{"compound": "WSSe", "space_group": "P3m1", "system": "P3m1 order with 33% unlike pairs", "method": "PET-MAD-S 1.6+D3(BJ) (machine-learned potential)", "volume [Å³ per atom]": 19.1}
{"compound": "orthorhombic Ge₃Si₂", "space_group": "Imma, No. 74", "method": "HSEsol", "calculated band gap [eV]": 0.94, "observed": "Si0.4Ge0.6 (alloy, amorphous): optical gap = 1.53 eV (film, hydrogenated (about 10 at.% H), E04 gap (absorption 10^4 cm-1), photothermal deflection spectroscopy)"}
{"compound": "monoclinic C₁₁H₇N", "space_group": "P2₁, No. 4", "system": "at 1.5 GPa", "method": "HSE06+D3", "calculated smallest direct gap [eV]": 3.453}
{"compound": "LaTaO4", "space_group": "Pbca", "system": "-2.4% biaxial strain in the (001) plane", "method": "DFT-PBEsol", "hole mass (harmonic mean over directions) [m_e]": 0.986, "energy relative to the unstrained cell [meV/atom]": 17.03, "mean in-plane stress, positive in tension [GPa]": -8.361}
{"compound": "TiTa2Mo", "space_group": "P4/mmm", "method": "EAM (force field)", "lowest optical phonon at the zone centre (negative if imaginary) [cm⁻¹]": 103.2}
{"compound": "rhombohedral Pd₃Cu₂", "space_group": "R3̄m, No. 166", "method": "DFT-PBEsol", "volume [Å³ per atom]": 13.4}
{"compound": "orthorhombic Ca₂HfZr₃Ir₄", "space_group": "C222, No. 21", "method": "DFT-PBEsol", "volume [Å³ per atom]": 21.8}
{"compound": "orthorhombic C₁₀H₄F₂O₂S", "space_group": "Pnma, No. 62", "method": "DSH", "calculated band gap [eV]": 6.34}
{"compound": "tetragonal CaNi₂As₂", "space_group": "P4/nmm, No. 129", "system": "-4.5% equibiaxial strain in (001), other strain components zero", "method": "PBEsol+DMFT", "largest lasting moment of a d shell in the paramagnet [μB]": 0.086, "largest instantaneous moment of a d shell [μB]": 0.983, "mass enhancement of the quasiparticles": 1.255}
{"compound": "cubic Hf₃InN", "space_group": "Pm3̄m, No. 221", "method": "DFT (LDA)", "remark": "doubtful: it includes the strain energy of another functional's geometry", "formation energy [eV per atom]": -0.94}
{"compound": "trigonal Mg₅ZnSTe₅", "space_group": "P3m1, No. 156", "method": "DFT (r2SCAN)", "formation energy [eV per atom]": -1.04}
{"compound": "orthorhombic Rh₂Cu₇", "space_group": "Fmmm, No. 69", "method": "AM05", "density of states within about 0.2 eV of the Fermi level [states/eV per atom]": 0.708}
{"compound": "tetragonal Ir₄Rh₅Ni", "space_group": "P4/mmm, No. 123", "system": "-1.5% strain along [001], no Poisson relaxation", "method": "mBEEF", "density of states within about 0.2 eV of the Fermi level [states/eV per atom]": 1.111}
{"compound": "rhombohedral Hf₂TlN", "space_group": "R3m, No. 160", "method": "DFT (r2SCAN)", "density [g/cm³]": 14.14, "mean distance to the nearest neighbour [Å]": 2.453, "lattice constant a [Å]": 3.247, "lattice constant c [Å]": 22.19, "mean distance from the Tl site to its 12 nearest neighbours [Å]": 3.171}
{"compound": "CePt", "space_group": "R-3m", "method": "rSCAN", "remark": "doubtful: it includes the strain energy of another functional's geometry", "formation energy [eV per atom]": -0.41, "observed": "CePt (Cmcm): formation enthalpy = -207.6 kJ/mol (298 K, high temperature calorimetry)"}
{"compound": "monoclinic GaAl₇P₂As₆", "space_group": "Pm, No. 6", "system": "+1% isotropic strain within the (100) plane", "method": "PET-MAD-S 1.6+D3(BJ) (machine-learned potential)", "volume [Å³ per atom]": 22.2}